With r2SCAN+rVV10, we obtain for indium tin selenide (In4SnSe4) [Pa-3] a binding energy of a hydrogen-like donor of 11.3 meV, an orbital radius of a hydrogen-like donor of 48.0 Å and a static permittivity that screens a point charge of 13.2. With r2SCAN+rVV10, we obtain for Bi3SbS6 [P21/m] a binding energy of a hydrogen-like donor of 1.8 meV, an orbital radius of a hydrogen-like donor of 75.1 Å and a static permittivity that screens a point charge of 57.2. With r2SCAN+rVV10, we obtain for Al2TeS2 [I4_1md] a binding energy of a hydrogen-like donor of 125.6 meV, an orbital radius of a hydrogen-like donor of 7.8 Å and a static permittivity that screens a point charge of 7.5. Calculations on Mg2HgS3 [Fdd2] with DFT (r2SCAN) yield a binding energy of a hydrogen-like donor of 49.0 meV, an orbital radius of a hydrogen-like donor of 15.9 Å and a static permittivity that screens a point charge of 9.3. Calculations on wurtzite MgTe [P63mc] with r2SCAN+rVV10 yield a binding energy of a hydrogen-like donor of 54.6 meV, an orbital radius of a hydrogen-like donor of 18.3 Å and a static permittivity that screens a point charge of 7.2. Calculations on calcium indium selenide (CaIn2Se4) [R-3m] with r2SCAN+rVV10 yield a binding energy of a hydrogen-like donor of 15.8 meV, an orbital radius of a hydrogen-like donor of 41.0 Å and a static permittivity that screens a point charge of 11.2. With r2SCAN+rVV10, we obtain for Zn5TeSe4 [I-4m2] a binding energy of a hydrogen-like donor of 19.1 meV, an orbital radius of a hydrogen-like donor of 39.2 Å and a static permittivity that screens a point charge of 9.6. Calculations on strontium gallium arsenide (Sr3Ga2As4) [C2/c] with r2SCAN+rVV10 yield a binding energy of a hydrogen-like donor of 19.5 meV, an orbital radius of a hydrogen-like donor of 21.6 Å and a static permittivity that screens a point charge of 16.9. With r2SCAN+rVV10, we obtain for Zn4TeSe3 [Pmm2] a binding energy of a hydrogen-like donor of 18.7 meV, an orbital radius of a hydrogen-like donor of 39.6 Å and a static permittivity that screens a point charge of 9.7. Calculations on Cd2OS [I-42d] with DFT (r2SCAN) yield a binding energy of a hydrogen-like donor of 13.6 meV, an orbital radius of a hydrogen-like donor of 48.5 Å and a static permittivity that screens a point charge of 10.9. With DFT-PBEsol, we obtain for YCuOSe [P4/nmm] a binding energy of a hydrogen-like donor of 10.0 meV, an orbital radius of a hydrogen-like donor of 37.6 Å and a static permittivity that screens a point charge of 19.2. With r2SCAN+rVV10, we obtain for NaSbTe2 [R-3m] a binding energy of a hydrogen-like donor of 1.4 meV, an orbital radius of a hydrogen-like donor of 110.0 Å and a static permittivity that screens a point charge of 52.2. With r2SCAN+rVV10, we obtain for Cs3As2Cl9 [Pnma] a binding energy of a hydrogen-like donor of 61.98 meV, an orbital radius of a hydrogen-like donor of 8.0 Å and a static permittivity that screens a point charge of 16.0. With r2SCAN+rVV10, we obtain for In2TeSe2 [I4_1md] a binding energy of a hydrogen-like donor of 37.5 meV, an orbital radius of a hydrogen-like donor of 22.1 Å and a static permittivity that screens a point charge of 8.7. With DFT (r2SCAN), we obtain for BaSn3S4 [Pm] a binding energy of a hydrogen-like donor of 11.4 meV, an orbital radius of a hydrogen-like donor of 24.7 Å and a static permittivity that screens a point charge of 23.7. Calculations on yttrium tantalum oxide (YTa3O9) [P2_1/m] with DFT (LDA) yield a binding energy of a hydrogen-like donor of 11.3 meV, an orbital radius of a hydrogen-like donor of 13.9 Å and a static permittivity that screens a point charge of 47.8. With DFT (r2SCAN), we obtain for Cu12VAs3S16 [R3c] a binding energy of a hydrogen-like donor of 31.4 meV, an orbital radius of a hydrogen-like donor of 17.7 Å and a static permittivity that screens a point charge of 12.9. With DFT (r2SCAN), we obtain for Li2CdSiS4 [Pmn21] a binding energy of a hydrogen-like donor of 98.4 meV, an orbital radius of a hydrogen-like donor of 10.2 Å and a static permittivity that screens a point charge of 7.3. With DFT (r2SCAN), we obtain for Zn3SeS2 [P3m1] a binding energy of a hydrogen-like donor of 32.2 meV, an orbital radius of a hydrogen-like donor of 25.0 Å and a static permittivity that screens a point charge of 8.9. With DFT (r2SCAN), we obtain for zinc indium tin phosphide (ZnIn2SnP4) [I-42m] a binding energy of a hydrogen-like donor of 7.5 meV, an orbital radius of a hydrogen-like donor of 75.0 Å and a static permittivity that screens a point charge of 12.8. Calculations on KBaAsO4 [Pnma] with DFT (r2SCAN) yield a binding energy of a hydrogen-like donor of 94.6 meV, an orbital radius of a hydrogen-like donor of 7.6 Å and a static permittivity that screens a point charge of 11.1. With DFT (r2SCAN), we obtain for GaSiSe [R-3m] a binding energy of a hydrogen-like donor of 26.3 meV, an orbital radius of a hydrogen-like donor of 29.9 Å and a static permittivity that screens a point charge of 9.2. With DFT (r2SCAN), we obtain for InSiSe3 [P-31m] a binding energy of a hydrogen-like donor of 19.8 meV, an orbital radius of a hydrogen-like donor of 32.2 Å and a static permittivity that screens a point charge of 11.5. With DFT (r2SCAN), we obtain for SrCaLaSbO6 [P-1] a binding energy of a hydrogen-like donor of 45.73 meV, an orbital radius of a hydrogen-like donor of 8.0 Å and a static permittivity that screens a point charge of 20.1.